Computed values

According to r2SCAN+rVV10, LaSc₂NbS₆ (No. 2) has a formation energy of -2.0 eV/atom.
At the r2SCAN+rVV10 level, ScCr₃As₃ (No. 156) shows a formation energy of -0.6 eV/atom.
According to r2SCAN, SrCuAsF₇ (No. 14) has a formation energy of -2.7 eV/atom.
At the r2SCAN+rVV10 level, K2NaAs (P63/mmc) shows a formation energy of -0.5 eV/atom.
According to r2SCAN+rVV10, Ge₂MoO₇ (No. 4) has a formation energy of -1.9 eV/atom.
According to r2SCAN, Ag₅Au₃Si₂ (No. 11) has a formation energy of 0.0 eV/atom.
According to r2SCAN+rVV10, AgGeSb₂ (No. 6) has a formation energy of 0.1 eV/atom.
At the r2SCAN+rVV10 level, Ag₂CuPO₄ (No. 2) shows a formation energy of -1.3 eV/atom.